Computed values

Within r2SCAN, a normal Ge–Ge bond with one extra O near the interface of Ge(001) with nitrided GeO₂ (1.1 Å into the Ge from interface 2) (remark: one site in one model; a metastable level in HSE06; its rebonding leaves an atom further out short of a bond; the same calculation in HSE06 missed its lab check) is found to have an E_t − E_v (+2/+1), Ge of 0.10 eV.
oxygen vacancy near the interface of germanium (001) with HfO₂ (0.4 Å into the amorphous HfO2 from interface 1, the upper (001) face of Ge against HfO2, at a site bonded to 2 Ge + 1 Hf) was studied in TASK (remark: one site in one model; one charge is only metastable; includes a wider rearrangement of the stack; the same calculation in HSE06 missed its lab check), where its E_t − E_v (0/-1), Ge equals 1.05 eV.